First-principles data

Within r2SCAN, orthorhombic CrAu3 (space group Pmmn) is found to have a Cr 3d partial density of states at the Fermi level per eV per Cr atom of 0.35 and an Au 5d partial density of states at the Fermi level per eV per Au atom of 0.057.